When Zr3O [P6322] is calculated with PBE, the average DOS within approximately ±0.4 eV of the Fermi level is 0.703 states/eV per atom.
When N_S (next to 2 Nb and 1 Ti) in TiNbS₄ [Cmmm] (sublattice concentration 1/16) is calculated with GFN1-xTB (tight binding) (remark: doubtful: it relaxed to a cell whose proportions differ from the given one's by over 8%), the average DOS within approximately ±0.4 eV of the Fermi level is 0.789 states/eV per atom.
We ran PBEsol on Ti₂TaNbAl₁₂ [Pmmm] and found that its average DOS within approximately ±0.4 eV of the Fermi level is 0.311 states/eV per atom.
We ran GFN1-xTB (tight binding) on neutral Seᵢ in 1T-PtSe₂ (27-atom simulation cell, +2.4% equibiaxial strain parallel to (0001)) (remark: doubtful: it relaxed to a cell whose proportions differ from the given one's by over 8%) and found that its average DOS within approximately ±0.4 eV of the Fermi level is 0.404 states/eV per atom.
When TaTiN2 [P4/mmm] is calculated with r2SCAN+rVV10, the average DOS within approximately ±0.4 eV of the Fermi level is 0.420 states/eV per atom.
We ran LDA on neutral V_Li (10-fold site) in Li₅ScN₂Te [P4/mmm] (simulation box of 36 atoms) (remark: doubtful) and found that its average DOS within approximately ±0.4 eV of the Fermi level is 0.173 states/eV per atom.
When neutral V_N (next to 6 Ti) in HfTi₂N₃ [P3̄m1] (simulation box of 24 atoms) is calculated with r2SCAN, the average DOS within approximately ±0.4 eV of the Fermi level is 0.404 states/eV per atom.
When N_C in TiMoC₂ [R3̄m] (sublattice concentration 1/14) is calculated with r2SCAN, the average DOS within approximately ±0.4 eV of the Fermi level is 0.322 states/eV per atom.
We ran r2SCAN on neutral V_Ti (site 1 of 2) in NbTi₃O₈ [Cmmm] (simulation box of 24 atoms) and found that its average DOS within approximately ±0.4 eV of the Fermi level is 0.461 states/eV per atom.
When Bi_Te (site 4 of 5) in HfPt₂SeTe₅ [P3m1] (sublattice concentration 1/20) is calculated with optB88-vdW, the average DOS within approximately ±0.4 eV of the Fermi level is 0.316 states/eV per atom.
We ran LDA on Cu_Ru (site 1 of 3) in Ru₃Ir₅ [Amm2] (doped with 16.7% copper) and found that its average DOS within approximately ±0.4 eV of the Fermi level is 0.976 states/eV per atom.
When Nb₃Ni₈ [C2/m] is calculated with r2SCAN, the average DOS within approximately ±0.4 eV of the Fermi level is 0.545 states/eV per atom.
When P_S (site 6 of 9) in m-TaS₃ (sublattice concentration 1/36) is calculated with r2SCAN, the average DOS within approximately ±0.4 eV of the Fermi level is 0.114 states/eV per atom.
When Li15ZnSi8 [R3m] is calculated with PBEsol, the average DOS within approximately ±0.4 eV of the Fermi level is 0.194 states/eV per atom.
We ran PBEsol on WPO₅ [P4/nmm] (remark: doubtful) and found that its average DOS within approximately ±0.4 eV of the Fermi level is 0.375 states/eV per atom.
When Cu substituting for Fe in FePdPb4 [I422] (25% Cu) is calculated with LDA, the average DOS within approximately ±0.4 eV of the Fermi level is 0.658 states/eV per atom, the degree of spin polarisation around E_F is -37.64 %, the net spin magnetic moment per cell is 7.458 μ_B and the maximum spin magnetic moment on a single atom is 2.521 μ_B.
When Al_Pb in PbCdTe₂ [R3̄m] (doped with 14.3% aluminum) is calculated with r2SCAN, the average DOS within approximately ±0.4 eV of the Fermi level is 0.144 states/eV per atom.
We ran PBEsol on Ge substituting for Ag in hcp Ag [P63/mmc] (1 in 36) and found that its average DOS within approximately ±0.4 eV of the Fermi level is 0.276 states/eV per atom.
We ran PBE+rVV10L on Al2Cu [P-3m1] (under +2% of biaxial strain in the (0001) plane ({111} on the underlying cubic axes)) and found that its average DOS within approximately ±0.4 eV of the Fermi level is 0.300 states/eV per atom.
We ran r2SCAN on a 2D sheet of TaSe₂ and found that its average DOS within approximately ±0.4 eV of the Fermi level is 0.485 states/eV per atom.
We ran PBEsol on Mo₂AlN₃ [R32] and found that its average DOS within approximately ±0.4 eV of the Fermi level is 0.228 states/eV per atom.
When Si_Ge (site 1 of 3) in PdPtGe [P1] (sublattice concentration 1/9) is calculated with r2SCAN, the average DOS within approximately ±0.4 eV of the Fermi level is 0.213 states/eV per atom.
When In2NAs [R3m] is calculated with r2SCAN+D3(BJ), the average DOS within approximately ±0.4 eV of the Fermi level is 0.159 states/eV per atom.
When neutral V_K in KMnAs [P4/nmm] (simulation box of 24 atoms) is calculated with PBEsol, the average DOS within approximately ±0.4 eV of the Fermi level is 0.252 states/eV per atom, the net spin magnetic moment per cell is 0.001 μ_B and the maximum spin magnetic moment on a single atom is 3.467 μ_B.
We ran PBE+D3(BJ) on N substituting for S (next to 3 Nb) in NbMoS4 [P-6m2] (under +3% of biaxial strain in the (0001) plane, 25% N) and found that its average DOS within approximately ±0.4 eV of the Fermi level is 0.138 states/eV per atom.
When VMo₃Te₅S₃ [Pm] is calculated with vdW-DF-cx, the average DOS within approximately ±0.4 eV of the Fermi level is 0.460 states/eV per atom.
We ran r2SCAN on Sb_Si (next to 4 Ge, 3 Nb, 1 Si and 2 W) in NbWGeSi₃ [Pm] (sublattice concentration 1/12) and found that its average DOS within approximately ±0.4 eV of the Fermi level is 0.253 states/eV per atom.
When a neutral O interstitial in Zr2N [P42/mnm] (24-atom cell) is calculated with PBE, the average DOS within approximately ±0.4 eV of the Fermi level is 0.479 states/eV per atom.
When neutral Hᵢ in monoclinic MoTe₂ (simulation box of 24 atoms) is calculated with PBE+D3(BJ), the average DOS within approximately ±0.4 eV of the Fermi level is 0.390 states/eV per atom.
When P_C (site 2 of 2) in Zr₂CN [P3̄m1] (sublattice concentration 1/9) is calculated with LDA, the average DOS within approximately ±0.4 eV of the Fermi level is 0.264 states/eV per atom.
We ran PBE on neutral Bᵢ in TiNi₂AuZn₂ [P4mm] (simulation box of 24 atoms) and found that its average DOS within approximately ±0.4 eV of the Fermi level is 0.624 states/eV per atom.
We ran PBEsol on Zr₁₀CuAuSn₆ [P3̄1m] and found that its average DOS within approximately ±0.4 eV of the Fermi level is 0.785 states/eV per atom.